{"compound": "HfZrSSe3", "space_group": "Cm, monoclinic", "system": "two-dimensional crystal, 1 layer", "method": "HISS", "electron affinity [eV]": 4.98}
{"compound": "Mo2Ir3Rh3", "space_group": "P-6m2, hexagonal", "system": "Cu substituting for Ir, 1 in 9", "method": "PBEsol", "density of states within about 0.4 eV of the Fermi level [states/eV per atom]": 0.749}